Simulation summary

Ni(CH3CH(CH3)NCHCHNC(CH3)CH3)/Ni(111) | rev-vdW-DF2 | shortest bond from adsorbate Ni to surface Ni: 2.26 Å | shortest bond from adsorbate C to surface Ni: 2.04 Å | shortest bond from adsorbate N to surface Ni: 1.92 Å | longest C-C bond length within the adsorbate: 1.53 Å | longest Ni-N bond length within the adsorbate: 1.98 Å | longest C-N bond length within the adsorbate: 1.49 Å
Ni(CH3N(CH2)CH2CH(CH3)O)(dmap) adsorbed on Ni-terminated δ-Ni2Si(100) (axes b < a < c), dmap: 1-dimethylamino-2-propoxide | rev-vdW-DF2 | shortest bond from adsorbate Ni to surface Ni: 2.36 Å | shortest bond from adsorbate Ni to surface Si: 2.41 Å | shortest bond from adsorbate C to surface Ni: 2.00 Å | shortest bond from adsorbate O to surface Si: 1.77 Å | shortest bond from adsorbate O to surface Ni: 2.08 Å | shortest bond from adsorbate N to surface Ni: 2.06 Å